BaLa2Cr2TiO9 (Cmmm, no. 65) | r²SCAN+U | minimum Cr–O interatomic distance: 1.95 Å | minimum Ti–O interatomic distance: 1.95 Å | minimum La–O interatomic distance: 2.57 Å | minimum Ba–O interatomic distance: 2.79 Å
Pb6In10S21 (C2/m, no. 12) | r²SCAN | minimum In–S interatomic distance: 2.53 Å | minimum Pb–S interatomic distance: 2.78 Å
Ca3Ni2P3 (Cmcm) | r²SCAN | minimum Ni–P interatomic distance: 2.24 Å | minimum Ca–P interatomic distance: 2.80 Å
CaRh2Ge (P63/mmc, no. 194) | r²SCAN | minimum Rh–Ge interatomic distance: 2.45 Å | minimum Ca–Rh interatomic distance: 3.08 Å | Ca–Ca nearest-neighbor distance: 3.20 Å
La6Ag5Sb (Immm) | r²SCAN | minimum La–Ag interatomic distance: 3.21 Å | minimum La–Sb interatomic distance: 3.32 Å
EuYIn2 (P4/mmm, no. 123) | r²SCAN | minimum Y–In interatomic distance: 3.25 Å | minimum Eu–In interatomic distance: 3.41 Å
Tl2PbNpCl8 (P2/m, no. 10) | r²SCAN+rVV10 | minimum Np–Cl interatomic distance: 2.57 Å | minimum Pb–Cl interatomic distance: 2.82 Å | minimum Tl–Cl interatomic distance: 2.99 Å
CdZnF4 (I41/a, no. 88) | r²SCAN | minimum Zn–F interatomic distance: 1.93 Å | minimum Cd–F interatomic distance: 2.30 Å
Na2CeYF8 (I-4m2, no. 119) | r²SCAN+U | minimum Y–F interatomic distance: 2.29 Å | minimum Ce–F interatomic distance: 2.39 Å | minimum Na–F interatomic distance: 2.42 Å
Mg2CdWN4 (Pmn21) | r²SCAN | minimum W–N interatomic distance: 1.86 Å | minimum Mg–N interatomic distance: 2.07 Å | minimum Cd–N interatomic distance: 2.25 Å
Ca5Ge2Si (I4/mcm, no. 140) | r²SCAN | Ge–Ge nearest-neighbor distance: 2.55 Å | minimum Ca–Ge interatomic distance: 3.02 Å | minimum Ca–Si interatomic distance: 3.26 Å
Ag5InF8 (C2/m) | r²SCAN | minimum In–F interatomic distance: 2.09 Å | minimum Ag–F interatomic distance: 2.32 Å
Zr2MoB6 (P6/mmm, no. 191) | r²SCAN | B–B nearest-neighbor distance: 1.77 Å | minimum Mo–B interatomic distance: 2.49 Å | minimum Zr–B interatomic distance: 2.51 Å
Mn2FePt5 (Cmmm, no. 65) | r²SCAN | minimum Fe–Pt interatomic distance: 2.61 Å | minimum Mn–Pt interatomic distance: 2.71 Å
TiNiPt2 (P4/mmm) | r²SCAN | minimum Ni–Pt interatomic distance: 2.68 Å | minimum Ti–Pt interatomic distance: 2.68 Å
KMgInBr6 (P-31c, no. 163) | r²SCAN+rVV10 | minimum Mg–Br interatomic distance: 2.67 Å | minimum In–Br interatomic distance: 2.69 Å | minimum K–Br interatomic distance: 3.22 Å
Mg12RhIn3 (P4/mmm) | r²SCAN | Mg–Mg nearest-neighbor distance: 2.87 Å | minimum Mg–Rh interatomic distance: 2.87 Å | minimum Mg–In interatomic distance: 3.11 Å
Ba3LaSe4 (Cmmm, no. 65) | r²SCAN+rVV10 | minimum La–Se interatomic distance: 3.09 Å | minimum Ba–Se interatomic distance: 3.23 Å
SrLaPd2P2 (P63/mmc) | r²SCAN | minimum Pd–P interatomic distance: 2.43 Å | minimum La–P interatomic distance: 3.18 Å | minimum Sr–Pd interatomic distance: 3.26 Å
SrLaAuSn (F-43m, no. 216) | r²SCAN | minimum La–Au interatomic distance: 3.39 Å | minimum Sr–Au interatomic distance: 3.39 Å | minimum Sr–Sn interatomic distance: 3.39 Å
AgSn3Cl7 (P21, no. 4) | r²SCAN+rVV10 | minimum Ag–Cl interatomic distance: 2.50 Å | minimum Sn–Cl interatomic distance: 2.52 Å
YMn6Si6 (P6/mmm, no. 191) | r²SCAN | Si–Si nearest-neighbor distance: 2.37 Å | minimum Mn–Si interatomic distance: 2.44 Å | minimum Y–Si interatomic distance: 2.76 Å
BaSrAl4 (F-43m, no. 216) | r²SCAN | Al–Al nearest-neighbor distance: 2.96 Å | minimum Ba–Al interatomic distance: 3.48 Å | minimum Sr–Al interatomic distance: 3.48 Å
FePd6Sn (P4/mmm, no. 123) | r²SCAN | minimum Fe–Pd interatomic distance: 2.72 Å | Pd–Pd nearest-neighbor distance: 2.72 Å | minimum Pd–Sn interatomic distance: 2.79 Å
KPbCr2F9 (Pnma, no. 62) | r²SCAN+U | minimum Cr–F interatomic distance: 1.88 Å | minimum Pb–F interatomic distance: 2.42 Å | minimum K–F interatomic distance: 2.72 Å
Cu2BeSnTe4 (I-4, no. 82) | r²SCAN+rVV10 | minimum Be–Te interatomic distance: 2.46 Å | minimum Cu–Te interatomic distance: 2.56 Å | minimum Sn–Te interatomic distance: 2.78 Å
Y6RhAl2 (P-62m) | r²SCAN | minimum Y–Rh interatomic distance: 2.83 Å | minimum Y–Al interatomic distance: 3.22 Å
Sr6RhAu2 (P21/c, no. 14) | r²SCAN | minimum Sr–Rh interatomic distance: 2.88 Å | minimum Sr–Au interatomic distance: 3.16 Å
NaTl2GdF6 (I4/m) | r²SCAN | minimum Gd–F interatomic distance: 2.22 Å | minimum Na–F interatomic distance: 2.28 Å | minimum Tl–F interatomic distance: 2.85 Å
Ce2FeO5 (Pnma) | r²SCAN+U | minimum Fe–O interatomic distance: 1.87 Å | minimum Ce–O interatomic distance: 2.32 Å
C10H24Br6Ga2P2 (P-1, no. 2) | r²SCAN+rVV10 | minimum C–H interatomic distance: 1.09 Å | minimum C–P interatomic distance: 1.81 Å | minimum Ga–Br interatomic distance: 2.32 Å
Zr2Ni2AlSb (I-42d, no. 122) | r²SCAN | minimum Zr–Ni interatomic distance: 2.55 Å | minimum Ni–Al interatomic distance: 2.59 Å | minimum Ni–Sb interatomic distance: 2.62 Å